Formula, System, Functional, Remark, Maximum Si–H bond distance in the adsorbate [angstrom], r(Si–Si) within the adsorbate [angstrom]
"N(CH3)2-precovered (3.9 nm⁻²), Si-terminated TaSi2(10-12) with adsorbed Si2H6", slab area 1.53 × 10⁻¹⁴ cm² per cell, rev-vdW-DF2, an adsorbed state may be short-lived, 1.50, 2.35